Calculations on BaCaLi2P2 (space group P-3m1) with r²SCAN yield a hole effective mass (harmonic mean over directions) of 0.276 m_e.